{"compound": "BaZn2", "space_group": "Imma", "method": "PBE", "electronic density of states near the Fermi level (within about 0.2 eV) [states/eV per atom]": 0.669}
{"compound": "alpha-lead(II) fluoride", "space_group": "Pnma", "system": "(0 1 0) slab, 3.9 Å film", "method": "PBE0@PBE", "E_vac − E_VBM [eV]": 8.26}
{"compound": "Hf₅ZrAl₂N₂", "space_group": "Cm", "method": "PET-MAD-S 1.6 (machine-learned potential)", "bulk modulus K [GPa]": 131}
{"compound": "FeMoAs₂", "space_group": "Pmn2₁", "method": "PBE", "electronic density of states near the Fermi level (within about 0.4 eV) [states/eV per atom]": 0.691, "DOS spin polarization near EF [%]": -45.52, "largest on-site spin moment [Bohr magnetons]": 1.933}